Calculated properties

crystal; system; theory; remark; phononic thermal conductivity kph at 200 K [W m-1 K-1]; phononic thermal conductivity kph at 400 K [W m-1 K-1]; phononic thermal conductivity kph at 600 K [W m-1 K-1]
4H-silicon carbide; Pb-for-Si substitution, 4H polytype, hexagonal Si site, neutral charge state, defect concentration 1 × 10²⁰ cm⁻³, orientationally averaged; PBEsol (partly with r2SCAN force constants) + T-matrix and Boltzmann transport; "the same calculation in r2SCAN missed its lab check; from a small supercell, whose images affect the defect strongly"; 170; 106; 77.9